At the revPBE+D3(BJ) level, a sheet of Bi2SeTe2 shows an ionization potential of 5.3 eV.

At the rev-vdW-DF2 level, a sheet of ScInSb4Se8Br2 shows an ionization potential of 5.6 eV.

At the AM05 level, the (11-20) rhombohedral YKS2 surface [R-3m, no. 166] (t_film = 8.1 Å) shows an ionization potential of 4.4 eV.

At the r²SCAN level, the (110) rock-salt rubidium bromide surface (t_film = 12.4 Å) shows an ionization potential of 5.7 eV.

At the PBEsol level, the (0001) rhombohedral InScO3 surface [R-3, no. 148] (t_film = 19.2 Å) shows an ionization potential of 6.3 eV.

According to r²SCAN, the (110) surface of C [Fd-3m] (3.8 Å film, hydrogen-capped) has an ionization potential of 3.9 eV.

According to HSE06, the (10-11) trigonal titanium dioxide surface [P3121, no. 152] (t_film = 3.9 Å) has an ionization potential of 8.5 eV. As measured, TiO2 (anatase, I41/amd) has an ionisation energy of 7.3 eV (valence band maximum relative to vacuum).

According to r²SCAN, the (11-20) trigonal ZrCdCSe surface [P3m1, no. 156] (t_film = 8.0 Å) has an ionization potential of 4.7 eV.

At the PW91 level, the (100) orthorhombic lithium tetrabromoaluminate surface [Cmmm, no. 65] (t_film = 16.8 Å) shows an ionization potential of 6.2 eV.

According to PBE, the (110) surface of InGaN2 [I-42d] (6.8 Å film) has an ionization potential of 5.4 eV.

According to LDA, a sheet of rhombohedral In2SeS [R3m, no. 160] (3 layers thick) (remark: doubtful) has an ionization potential of 5.5 eV.

According to rSCAN, the (11-20) surface of HgZnSSe [P3m1] (8.0 Å film) has an ionization potential of 5.9 eV.

At the MS2 level, a neutral Te vacancy defect in a sheet of Al2TeSe (36-atom supercell) (remark: doubtful) shows an ionization potential of 5.6 eV.

At the PBE level, the (010) surface of SiGe [Ama2] (5.5 Å film, hydrogen-capped) shows an ionization potential of 5.2 eV.

According to PBEsol, the (11-20) rhombohedral AlGaN2 surface [R3m, no. 160] (t_film = 9.4 Å) has an ionization potential of 5.7 eV.

According to LDA, a sheet of monoclinic ThTe2I2 [C2/m, no. 12] (1-layer slab) has an ionization potential of 5.7 eV.

According to PBEsol+D3(BJ), the (11-20) rhombohedral aluminum hydride surface [R-3c, no. 167] (t_film = 6.7 Å) has an ionization potential of 6.4 eV.

At the PBE+D3 level, the (11-20) rhombohedral Al2PAs surface [R3m, no. 160] (t_film = 9.9 Å) shows an ionization potential of 5.4 eV.

According to HSE06@PBE, the (010) surface of HgP4 [P21/c] (13.0 Å film) has an ionization potential of 5.2 eV.

According to PBE0@PBE, the (110) 3C-silicon carbide surface (7.7 Å slab, dangling bonds saturated with H) has an ionization potential of 6.1 eV.

According to PBE, the (11-20) rhombohedral PbSn4S3Te2 surface [R3m, no. 160] (t_film = 6.5 Å) has an ionization potential of 4.4 eV.

At the revPBE level, the (100) t-hafnium oxide surface (t_film = 7.2 Å) shows an ionization potential of 5.7 eV.

At the PBE level, a (010) film of zirconia (approximately 8 Å thick, with Hf on the outermost Zr sites) shows an ionization potential of 3.9 eV.

According to PBE, the (11-20) surface of Sn3Si [R3m] (6.7 Å film, hydrogen-capped) has an ionization potential of 4.7 eV.